TiRu3P2 (Pmc21); r2SCAN; solar absorptance of an opaque sample: 43 %; visible transmittance T_vis at a film thickness of 10 nm: 14 %; spectral extent of optical hyperbolicity: 0.00 eV; average interband ε₂ between 800 and 2500 nm: 29
Ba2SrTe2 (P4/mbm, #127); r2SCAN+rVV10; solar absorptance of an opaque sample: 74 %; visible transmittance T_vis at a film thickness of 10 nm: 72 %; spectral extent of optical hyperbolicity: 0.00 eV; average interband ε₂ between 800 and 2500 nm: 10
AgNiF4 (Cmmm, #65); r2SCAN+U; solar absorptance of an opaque sample: 86 %; visible transmittance T_vis at a film thickness of 10 nm: 82 %; spectral extent of optical hyperbolicity: 0.10 eV; average interband ε₂ between 800 and 2500 nm: 2.4
RhBiSb (P2_1/c, #14); r2SCAN; solar absorptance of an opaque sample: 45 %; visible transmittance T_vis at a film thickness of 10 nm: 15 %; spectral extent of optical hyperbolicity: 0.00 eV; average interband ε₂ between 800 and 2500 nm: 29
ScAgGa2 (Pnma, #62); r2SCAN; solar absorptance of an opaque sample: 42 %; visible transmittance T_vis at a film thickness of 10 nm: 14 %; spectral extent of optical hyperbolicity: 0.00 eV; average interband ε₂ between 800 and 2500 nm: 36
Sr2Sc2Ge2O (I4/mmm, #139); r2SCAN; solar absorptance of an opaque sample: 59 %; visible transmittance T_vis at a film thickness of 10 nm: 38 %; spectral extent of optical hyperbolicity: 0.00 eV; average interband ε₂ between 800 and 2500 nm: 13
SrFeZnGa2 (P4/mmm, #123); r2SCAN; solar absorptance of an opaque sample: 49 %; visible transmittance T_vis at a film thickness of 10 nm: 20 %; spectral extent of optical hyperbolicity: 0.00 eV; average interband ε₂ between 800 and 2500 nm: 19
MnIn2SbO8 (Cmmm, #65); r2SCAN+U; solar absorptance of an opaque sample: 83 %; visible transmittance T_vis at a film thickness of 10 nm: 80 %; spectral extent of optical hyperbolicity: 0.00 eV; average interband ε₂ between 800 and 2500 nm: 2.8
HT-TiPtGe; r2SCAN; solar absorptance of an opaque sample: 45 %; visible transmittance T_vis at a film thickness of 10 nm: 21 %; spectral extent of optical hyperbolicity: 0.00 eV; average interband ε₂ between 800 and 2500 nm: 37
SmAgSi (P-62m, #189); r2SCAN; solar absorptance of an opaque sample: 51 %; visible transmittance T_vis at a film thickness of 10 nm: 23 %; spectral extent of optical hyperbolicity: 0.00 eV; average interband ε₂ between 800 and 2500 nm: 20
Ba3Al2Sb4 (C2/m, #12); r2SCAN+rVV10; solar absorptance of an opaque sample: 63 %; visible transmittance T_vis at a film thickness of 10 nm: 36 %; spectral extent of optical hyperbolicity: 0.00 eV; average interband ε₂ between 800 and 2500 nm: 2.9
Ba3In2Sn4 (C2/m, #12); r2SCAN; solar absorptance of an opaque sample: 49 %; visible transmittance T_vis at a film thickness of 10 nm: 19 %; spectral extent of optical hyperbolicity: 0.00 eV; average interband ε₂ between 800 and 2500 nm: 19
La2SbN (P4/nmm); r2SCAN+rVV10; solar absorptance of an opaque sample: 65 %; visible transmittance T_vis at a film thickness of 10 nm: 42 %; spectral extent of optical hyperbolicity: 0.00 eV; average interband ε₂ between 800 and 2500 nm: 4.7
NdAsS (Pnma, #62); r2SCAN; solar absorptance of an opaque sample: 59 %; visible transmittance T_vis at a film thickness of 10 nm: 32 %; spectral extent of optical hyperbolicity: 0.00 eV; average interband ε₂ between 800 and 2500 nm: 13
FrInBi2 (C2/c); r2SCAN+rVV10; solar absorptance of an opaque sample: 59 %; visible transmittance T_vis at a film thickness of 10 nm: 27 %; spectral extent of optical hyperbolicity: 0.00 eV; average interband ε₂ between 800 and 2500 nm: 7.2
SrLaAuSn (F-43m, #216); r2SCAN; solar absorptance of an opaque sample: 43 %; visible transmittance T_vis at a film thickness of 10 nm: 21 %; average interband ε₂ between 800 and 2500 nm: 44
wurtzite mercury selenide; r2SCAN+rVV10; solar absorptance of an opaque sample: 71 %; visible transmittance T_vis at a film thickness of 10 nm: 53 %; spectral extent of optical hyperbolicity: 0.00 eV; average interband ε₂ between 800 and 2500 nm: 3.8
Sr2Cu2O5 (Pbam, #55); r2SCAN; solar absorptance of an opaque sample: 53 %; visible transmittance T_vis at a film thickness of 10 nm: 44 %; spectral extent of optical hyperbolicity: 0.00 eV; average interband ε₂ between 800 and 2500 nm: 18
Ba2Ir2Sn (C2/c, #15); r2SCAN; solar absorptance of an opaque sample: 52 %; visible transmittance T_vis at a film thickness of 10 nm: 26 %; spectral extent of optical hyperbolicity: 0.00 eV; average interband ε₂ between 800 and 2500 nm: 20
famatinite Cu3SbS4 (I-42m); r2SCAN; solar absorptance of an opaque sample: 69 %; visible transmittance T_vis at a film thickness of 10 nm: 57 %; spectral extent of optical hyperbolicity: 0.00 eV; average interband ε₂ between 800 and 2500 nm: 12
ordered Sr0.5Ca0.5ZnGe (P-3m1, #164); r2SCAN; solar absorptance of an opaque sample: 50 %; visible transmittance T_vis at a film thickness of 10 nm: 17 %; spectral extent of optical hyperbolicity: 0.00 eV; average interband ε₂ between 800 and 2500 nm: 7.7
AgCu2SbTe4 (I-42m); r2SCAN+rVV10; solar absorptance of an opaque sample: 62 %; visible transmittance T_vis at a film thickness of 10 nm: 33 %; spectral extent of optical hyperbolicity: 0.00 eV; average interband ε₂ between 800 and 2500 nm: 16
Ba2GeBiAs (P2_1/m, #11); r2SCAN+rVV10; solar absorptance of an opaque sample: 63 %; visible transmittance T_vis at a film thickness of 10 nm: 43 %; spectral extent of optical hyperbolicity: 0.00 eV; average interband ε₂ between 800 and 2500 nm: 11
ScRh3C (Pm-3m); r2SCAN; solar absorptance of an opaque sample: 46 %; visible transmittance T_vis at a film thickness of 10 nm: 13 %; average interband ε₂ between 800 and 2500 nm: 30
BaYGa (P4/nmm, #129); r2SCAN; solar absorptance of an opaque sample: 52 %; visible transmittance T_vis at a film thickness of 10 nm: 24 %; spectral extent of optical hyperbolicity: 0.00 eV; average interband ε₂ between 800 and 2500 nm: 18
ScZrPTe (R3m, #160); r2SCAN; solar absorptance of an opaque sample: 52 %; visible transmittance T_vis at a film thickness of 10 nm: 38 %; spectral extent of optical hyperbolicity: 0.00 eV; average interband ε₂ between 800 and 2500 nm: 30
CsTaNiS3 (P2_1/m, #11); r2SCAN; solar absorptance of an opaque sample: 72 %; visible transmittance T_vis at a film thickness of 10 nm: 55 %; spectral extent of optical hyperbolicity: 0.26 eV; average interband ε₂ between 800 and 2500 nm: 4.2
Sr3Zn2Sn3 (Cmcm, #63); r2SCAN; solar absorptance of an opaque sample: 47 %; visible transmittance T_vis at a film thickness of 10 nm: 18 %; spectral extent of optical hyperbolicity: 0.00 eV; average interband ε₂ between 800 and 2500 nm: 16
NdMnGe (P4/nmm, #129); r2SCAN; solar absorptance of an opaque sample: 50 %; visible transmittance T_vis at a film thickness of 10 nm: 25 %; spectral extent of optical hyperbolicity: 0.00 eV; average interband ε₂ between 800 and 2500 nm: 22
La2ScP3 (P-3m1, #164); r2SCAN; solar absorptance of an opaque sample: 63 %; visible transmittance T_vis at a film thickness of 10 nm: 41 %; spectral extent of optical hyperbolicity: 0.00 eV; average interband ε₂ between 800 and 2500 nm: 9.5
SrCa6Sn3N2 (Cmmm, #65); r2SCAN; solar absorptance of an opaque sample: 62 %; visible transmittance T_vis at a film thickness of 10 nm: 35 %; spectral extent of optical hyperbolicity: 0.00 eV; average interband ε₂ between 800 and 2500 nm: 7.5
TiSe (P-6m2); r2SCAN; solar absorptance of an opaque sample: 51 %; visible transmittance T_vis at a film thickness of 10 nm: 25 %; spectral extent of optical hyperbolicity: 0.00 eV; average interband ε₂ between 800 and 2500 nm: 25